Calculated properties

With HSE06 hybrid DFT, we obtain for GaNaTeSe in Cc a calculated minimum direct band gap of 2.54 eV and a calculated energy gap including spin-orbit interaction of 2.41 eV.